[HSE06 hybrid DFT] GaZnTi(11-20) surface (P-6m2), slab thickness = 4.2 Å: calculated band-gap energy = 0.0 eV